Calculated properties

- ZnBe7O8 in Cmc21, no. 36: TASK calculated electronic band gap 7.28 eV
- Hf2O3Se in P21, no. 4: DD-r²SCANH with spin-orbit coupling calculated electronic band gap 4.08 eV
- Ga2Al4Sb3As3 in C2, no. 5: HSE06 calculated electronic band gap 1.61 eV
- YTh2As2Se in Immm, no. 71: r²SCAN+rVV10 calculated electronic band gap 0.00 eV
- K4CuIn5Se10 in I-4, no. 82: HSE06 calculated electronic band gap 1.79 eV
- AgNiCoO4 in Pna21, no. 33: HSEsol calculated electronic band gap 2.22 eV
- SrCN2 in Pnma, no. 62: DD-r²SCANH with spin-orbit coupling calculated electronic band gap 6.05 eV
- Ga3AsP3H3 in P63mc, no. 186, spin-restricted: HSEsol calculated electronic band gap 2.08 eV